Simulation summary

Calculations on the gas-phase reaction WF6 + SiH(OSiH3)3 → WHF5 + SiF(OSiH3)3 (second reactant: a molecular model of a hydride; surface modeled: silica) with PBE0-D3(BJ)//ωB97X-D3(BJ) (remark: not checked against measurements) yield an activation enthalpy ΔH‡ at 298 K for the singlet pathway from isolated reactants of 89.6 kJ mol⁻¹.
Calculations on the gas-phase dissociative electron attachment e⁻ + ZnMeCl → ZnMe + Cl⁻ with r²SCAN-D4//ωB97X-D3(BJ) (remark: not checked against measurements) yield a thermochemical threshold at 0 K of 1.09 eV.